DFT results

Compound  System  Theory  Remark  O–H bond length [Å]  Shortest O–Zn bond [Å]  Largest bonded O–Zn distance [Å]  O(surface)-Mg(adsorbate) bond distance [Å]
a-InGaZnO$_4$ with OH coverage of 6.9 nm⁻²  surface O atom (bonded to H and 2 Zn, and to Mg of the adsorbate; 1.8 Å below the adsorbate-free surface's top heavy atom) beside the adsorbed product of the step O-H* + O-Mg(C5H5)* → (O)2Mg* + CpH (earlier: MgCp2 binds at O-H and loses Cp as CpH), coverage 0.86 per nm²  r²SCAN+rVV10  one small patch, and a learned potential made the glass; the surface is metastable, as it has a lower form; the product may have lower forms  0.96  1.98  2.06  2.14